Simulation summary

1. SnGe₄C in I4̄m2, (100) slab, 5.7 Å film, hydrogen-capped: GGA-PBEsol calculated energy band gap 0.0 eV
2. cadmium orthosilicate (Cd₂SiO₄) in Fddd, (001) slab, 5.9 Å film: r2SCAN meta-GGA calculated energy band gap 1.9 eV
3. TiMo₄ in R3̄m, (0001) slab, 9.1 Å film: HSE06 hybrid DFT calculated energy band gap 0.0 eV
4. CaHgBr₂ in R3̄m, (112̄0) slab, 10.4 Å film: HISS calculated energy band gap 3.6 eV
5. MgCdSSe in Pmc2₁: HSE06 hybrid DFT calculated energy band gap 2.9 eV
6. Mg₃Pd₃Ga₂ in Cmcm, (001) slab, 13.1 Å film: HSE03 calculated energy band gap 0.0 eV
7. Zr₅TaZn₄ in P4/mmm, (110) slab, 4.7 Å film: HSE06 hybrid DFT calculated energy band gap 0.0 eV
8. L10 VRh, (110) slab, 21.0 Å film: WC calculated energy band gap 0.0 eV